{"formula": "splitting of chemisorbed NH₂ into adsorbed NH and a hydrogen adatom on Si-terminated C54-type TiSi₂(111)", "xc": "harmonic transition-state theory on RPBE//rev-vdW-DF2", "200 °C forward rate constant, log10(k/s⁻¹)": 2.0, "300 °C forward rate constant, log10(k/s⁻¹)": 3.9, "400 °C forward rate constant, log10(k/s⁻¹)": 5.3, "log10(k_rev/s⁻¹) at 300 °C, per site at unit coverages": 5.1}
{"formula": "aqueous cleavage of the Si-O bond of Si(OSi(OH)3)2(OH)-OSi(OH)3 (a cluster model of SiO2) by HF", "case": "with 3 extra explicit water molecules and 1 M etchant, via an associative route", "xc": "B3LYP-D4/C-PCM", "remark": "this method missed its lab check", "Gibbs free energy increase at 25 °C between the two points that define the ωB97M-V barrier [kJ/mol]": 50.6}